{"formula": "ZnSiAs₂", "sg": "P4̄m2", "xc": "r²SCAN+rVV10", "density [g/cc]": 4.76, "signed distance to the hull of all other phases (positive above) [meV/atom]": 45, "cohesive energy (E_coh) [eV per atom]": 3.38, "observed": "ZnSiAs2 (chalcopyrite, I-42d): density = 4.7 g/cm³"}
{"formula": "Hf₆N₅", "sg": "C2/m", "xc": "r²SCAN", "density [g/cc]": 13.66, "signed distance to the hull of all other phases (positive above) [meV/atom]": 39, "cohesive energy (E_coh) [eV per atom]": 7.39, "DOS(E_F) [per eV per atom]": 0.33}
{"formula": "Na₄PoO₅", "sg": "P1̄", "xc": "r²SCAN", "density [g/cc]": 4.93, "signed distance to the hull of all other phases (positive above) [meV/atom]": -66, "cohesive energy (E_coh) [eV per atom]": 3.57}
{"formula": "L21 Ni₂MgSb", "xc": "PBEsol", "density [g/cc]": 7.73, "signed distance to the hull of all other phases (positive above) [meV/atom]": 70, "DOS(E_F) [per eV per atom]": 0.41}
{"formula": "FeO", "sg": "C2/c", "xc": "r²SCAN+U", "density [g/cc]": 5.79, "signed distance to the hull of all other phases (positive above) [meV/atom]": 10, "observed": "FeO (rock-salt, Fm-3m): density = 5.87 g/cm³ (298 K, wuestite Fe_xO, nominally FeO, X-ray density)"}
{"formula": "NiSmH₄", "sg": "Cmcm", "xc": "r²SCAN", "density [g/cc]": 6.87, "signed distance to the hull of all other phases (positive above) [meV/atom]": -23, "DOS(E_F) [per eV per atom]": 0.15}
{"formula": "KSbS2", "sg": "C2/c", "xc": "r²SCAN+rVV10", "density [g/cc]": 3.52, "signed distance to the hull of all other phases (positive above) [meV/atom]": 59, "cohesive energy (E_coh) [eV per atom]": 3.28, "observed": "KSbS2 (monoclinic, C2/c): density = 3.26 g/cm³ (X-ray density)"}
{"formula": "GaLuO₃", "sg": "P6₃/mmc", "xc": "r²SCAN", "density [g/cc]": 8.16, "signed distance to the hull of all other phases (positive above) [meV/atom]": 36, "cohesive energy (E_coh) [eV per atom]": 6.11, "observed": "GaLuO3 (phase not stated): density = 8.8 g/cm³"}
{"formula": "Ca3Ag4I10", "sg": "P-1", "xc": "r²SCAN", "density [g/cc]": 4.62, "cohesive energy (E_coh) [eV per atom]": 2.89}
{"formula": "AsP", "sg": "Fm-3m", "xc": "r²SCAN", "density [g/cc]": 5.07, "signed distance to the hull of all other phases (positive above) [meV/atom]": 215, "DOS(E_F) [per eV per atom]": 0.32}
{"formula": "NaNbS2", "sg": "P63/mmc", "xc": "r²SCAN+rVV10", "density [g/cc]": 4.25, "signed distance to the hull of all other phases (positive above) [meV/atom]": 5, "cohesive energy (E_coh) [eV per atom]": 4.96}
{"formula": "IrLiSe₂", "sg": "R3̄m", "xc": "r²SCAN+rVV10", "density [g/cc]": 8.09, "signed distance to the hull of all other phases (positive above) [meV/atom]": 98, "cohesive energy (E_coh) [eV per atom]": 4.32}
{"formula": "In₈Ag₂Rh₇", "sg": "I4/mmm", "xc": "PBEsol", "density [g/cc]": 10.93, "signed distance to the hull of all other phases (positive above) [meV/atom]": 20, "DOS(E_F) [per eV per atom]": 0.39}
{"formula": "YZr9O20", "sg": "P1", "xc": "r²SCAN", "density [g/cc]": 5.89, "signed distance to the hull of all other phases (positive above) [meV/atom]": 70, "cohesive energy (E_coh) [eV per atom]": 7.35}
{"formula": "Al₆Ni₅O₁₄", "sg": "P2/m", "xc": "r²SCAN", "density [g/cc]": 4.87, "signed distance to the hull of all other phases (positive above) [meV/atom]": 31, "cohesive energy (E_coh) [eV per atom]": 5.81}
{"formula": "Sn₂PbTe₃", "sg": "Cmc2₁", "xc": "r²SCAN+rVV10", "density [g/cc]": 6.97, "signed distance to the hull of all other phases (positive above) [meV/atom]": 33, "cohesive energy (E_coh) [eV per atom]": 3.24}
{"formula": "Hg₂Pd₅Ti", "sg": "Immm", "xc": "r²SCAN", "density [g/cc]": 12.60, "signed distance to the hull of all other phases (positive above) [meV/atom]": 129, "cohesive energy (E_coh) [eV per atom]": 3.58, "DOS(E_F) [per eV per atom]": 0.31}
{"formula": "SmSbS₃", "sg": "Pnma", "xc": "HSE06+D3", "density [g/cc]": 5.72, "signed distance to the hull of all other phases (positive above) [meV/atom]": 66}
{"formula": "CdAgCaO₃", "sg": "P1̄", "xc": "r²SCAN", "density [g/cc]": 6.43, "signed distance to the hull of all other phases (positive above) [meV/atom]": 54, "cohesive energy (E_coh) [eV per atom]": 3.95}
{"formula": "Al2SiC", "sg": "R3m", "xc": "r²SCAN", "density [g/cc]": 2.78, "signed distance to the hull of all other phases (positive above) [meV/atom]": 160, "cohesive energy (E_coh) [eV per atom]": 4.86, "DOS(E_F) [per eV per atom]": 0.32}
{"formula": "AlFePrNaO₆", "sg": "P2₁/m", "xc": "r²SCANh", "density [g/cc]": 5.55, "signed distance to the hull of all other phases (positive above) [meV/atom]": 91}
{"formula": "Ru₃Hf₃As₂P", "sg": "P6̄2m", "xc": "r²SCAN", "density [g/cc]": 12.05, "signed distance to the hull of all other phases (positive above) [meV/atom]": -1, "cohesive energy (E_coh) [eV per atom]": 6.22, "DOS(E_F) [per eV per atom]": 0.62}
{"formula": "InPo", "sg": "Pm-3m", "xc": "r²SCAN+rVV10", "density [g/cc]": 8.85, "signed distance to the hull of all other phases (positive above) [meV/atom]": 259, "cohesive energy (E_coh) [eV per atom]": 2.58, "DOS(E_F) [per eV per atom]": 0.67}
{"formula": "Al₇Ga₅O₁₆", "sg": "R3m", "xc": "r²SCAN", "density [g/cc]": 4.35, "cohesive energy (E_coh) [eV per atom]": 5.74}